{"compound": "WRuB₄", "space_group": "P6̄m2", "system": "hafnium substituting for tungsten, 1 in every 4 substituted", "method": "SCAN", "mean density of states in a window of roughly ±0.4 eV centred on EF [states/eV per atom]": 0.312}
{"compound": "La₂AgSi₃", "space_group": "Fmmm", "system": "neutral lanthanum vacancy (next to 2 Ag and 10 Si), supercell size: 24 atoms", "method": "N12", "mean density of states in a window of roughly ±0.4 eV centred on EF [states/eV per atom]": 0.464}
{"compound": "Ba2V2O7", "space_group": "C2/m", "method": "DFT-PBEsol", "volume per atom [Å^3/atom]": 18.1}
{"compound": "HfFe₅", "space_group": "F4̄3m", "method": "DFT-r2SCAN", "unit-cell parameter a [Å]": 6.839}
{"compound": "Cd4ZrTiO8", "space_group": "P2221", "method": "HLE17", "optical transition energy (median) [eV]": 6.621}
{"compound": "CdHgSeTe", "space_group": "P-4m2", "system": "As substituting for Te (next to 4 Hg), 1 in 8", "method": "DFT-HSE06", "substitution energy E_sub [eV]": 1.37}
{"compound": "Na₄SnSe₄", "space_group": "P4̄2₁c", "system": "(001) slab, film thickness 14.5 Å", "method": "SCAN", "remark": "doubtful: it includes the strain energy of another functional's geometry", "surface energy [J m-2]": 0.37}
{"compound": "SrAuAs", "space_group": "I4₁md", "system": "(110) slab, film thickness 7.7 Å", "method": "HSE03", "computed smallest direct gap [eV]": 0.788}
{"compound": "Ag₃Cu", "space_group": "R3̄m", "method": "vdW-DF3-opt2", "remark": "doubtful: it includes the strain energy of another functional's geometry", "E_f [eV per atom]": 0.07}
{"compound": "NbPt₂Pd₆", "space_group": "C2/m", "system": "(001) slab, film thickness 17.7 Å", "method": "r2SCAN+D3(BJ)", "workfunction [eV]": 4.94}
{"compound": "Co₂₁Ga₂B₆", "space_group": "Fm3̄m", "system": "phosphorus substituting for boron, 1 in every 6 substituted", "method": "PET-OMat-S (machine-learned potential)", "substitution energy E_sub [eV]": -0.54}
{"compound": "ordered Hf₀.₅Ti₀.₅Rh₃", "space_group": "P4/mmm", "system": "neutral rhodium-on-titanium antisite defect, supercell size: 32 atoms", "method": "HISS", "mean density of states in a window of roughly ±0.4 eV centred on EF [states/eV per atom]": 0.541}
{"compound": "KNCO", "space_group": "R3m", "system": "(112̄0) slab, film thickness 10.4 Å", "method": "BLYP", "CBM depth below vacuum [eV]": 0.86}
{"compound": "Nb4SeS", "space_group": "Imma", "method": "GFN1-xTB (tight binding)", "remark": "doubtful: it relaxed to a cell whose proportions differ from the given one's by over 8%", "volume per atom [Å^3/atom]": 17.2}
{"compound": "Ta₂WCo₁₂", "space_group": "I4/m", "method": "PET-OMat-S (machine-learned potential)", "volume per atom [Å^3/atom]": 11.8}
{"compound": "ordered Zr₀.₅Ti₀.₅I₂", "system": "neutral titanium-on-zirconium antisite defect in a sheet, supercell size: 36 atoms", "method": "HLE16", "computed electronic gap between occupied and empty levels [eV]": 0.184}
{"compound": "ZrRhAu", "space_group": "I4mm", "method": "DFT-r2SCAN", "unit-cell parameter a [Å]": 3.444, "cell parameter along the c axis [Å]": 8.894, "mass per unit volume [g/cm³]": 12.31, "⟨dNN⟩ [Å]": 2.791, "minimum atomic pair distance r_min [Å]": 2.758}
{"compound": "Hf₃GeCN", "space_group": "P3̄m1", "system": "silicon substituting for germanium, 1 in every 6 substituted", "method": "SevenNet-0 (machine-learned potential)", "substitution energy E_sub [eV]": -0.02}
{"compound": "Ta₂RuPt", "space_group": "C2/m", "system": "(001) slab, film thickness 9.7 Å", "method": "DFT-PBEsol", "surface energy [J m-2]": 2.48}
{"compound": "ordered Ta₀.₇₅Nb₀.₂₅Co₂", "space_group": "P4̄m2", "system": "neutral niobium-on-tantalum antisite defect (next to 12 Co and 4 Ta), supercell size: 24 atoms", "method": "r2SCAN+rVV10", "mean density of states in a window of roughly ±0.4 eV centred on EF [states/eV per atom]": 1.004, "DOS spin polarization near EF [%]": 2.79, "net spin magnetic moment per cell [μ_B]": 25.58, "largest on-site spin moment [μ_B]": 1.537}
{"compound": "MnCu₂Ga", "space_group": "Fm3̄m", "method": "DFT-PBEsol", "C12 [GPa]": 140.7, "C44 [GPa]": 103.5, "largest on-site spin moment [μ_B]": 3.413, "VRH Poisson's ratio": 0.388}
{"compound": "Nb₃MoRu", "space_group": "Cmcm", "method": "PET-OMat-S (machine-learned potential)", "remark": "without LO-TO splitting", "maximum zone-center phonon frequency (no LO-TO splitting) [cm⁻¹]": 256}
{"compound": "ScIn3Al4N8", "space_group": "C2", "system": "P substituting for N (site 1 of 4), 1 in 16", "method": "r2SCANh", "computed maximum bandgap in the neighbourhood of the Fermi energy [eV]": 2.072, "computed electronic gap between occupied and empty levels [eV]": 2.072}
{"compound": "zinc orthotitanate", "space_group": "P4₃22", "system": "gallium substituting for titanium, 1 in every 4 substituted", "method": "DFT-HSE06", "remark": "doubtful: the run may have ended in a false, metastable or unconverged electronic or spin state", "computed maximum bandgap in the neighbourhood of the Fermi energy [eV]": 3.217, "computed electronic gap between occupied and empty levels [eV]": 0.000, "expt.": "undoped Zn2TiO4 (cubic inverse spinel, Fd-3m): optical gap 3.56 eV (direct Tauc plot, phase assigned within multiphase powder, diffuse reflectance Tauc plot)"}
{"compound": "Ba₂SrS₃", "space_group": "P3̄m1", "system": "(101̄0) slab, film thickness 7.6 Å", "method": "HLE17", "E_vac − E_VBM [eV]": 5.76}
{"compound": "NbSn", "space_group": "Cmcm", "system": "(001) slab, film thickness 4.4 Å", "method": "DFT-PBEsol", "workfunction [eV]": 4.25}
{"compound": "Sr2Ca4SeTe5", "space_group": "C2/m", "method": "DFT-r2SCAN", "volume per atom [Å^3/atom]": 33.2}
{"compound": "RuB", "space_group": "P63/mmc", "system": "(10-10) surface, 12.3 Å film", "method": "r2SCAN+SOC", "workfunction [eV]": 5.11}
{"compound": "Ga₆Al₂Se₅S₃", "space_group": "P3m1", "system": "tellurium substituting for sulfur (site 2 of 3), 1 in every 9 substituted", "method": "HSE06+D3(BJ)", "computed maximum bandgap in the neighbourhood of the Fermi energy [eV]": 1.777, "computed electronic gap between occupied and empty levels [eV]": 1.777}
{"compound": "Sr8Sn4PO15", "space_group": "Cmm2", "method": "DFT-r2SCAN", "unit-cell parameter a [Å]": 8.467, "unit cell dimension b [Å]": 8.491, "cell parameter along the c axis [Å]": 12.35}
{"compound": "RuOsTe4", "space_group": "P2/m", "system": "(110) surface, 12.8 Å film", "method": "DFT (LDA)", "E_vac − E_VBM [eV]": 4.70}
{"compound": "BaCaSb", "space_group": "P4/nmm", "system": "(100) slab, film thickness 9.9 Å", "method": "r2SCAN+D3(BJ)+SOC", "surface energy [J m-2]": 0.55}